PBEsol on HSE06 geometries gives a Zn-for-Sn substitution (Zn_Sn) in rutile tin dioxide (charge +1, spin 3/2, about Cs symmetry, nucleus: Sn with 6 O at 2.02 to 2.18 Å, 3.7 Å from the atom with the most spin, mean of 2 alike) (remark: a lower, rearranged state exists; not a gapped ground state in this method; the isotropic part lacks core polarization) an isotropic ¹¹⁹Sn hyperfine coupling constant A_iso of 67.0 MHz and a ¹¹⁹Sn dipolar hyperfine coupling T (A∥ = a_iso + 2T) of 1.10 MHz.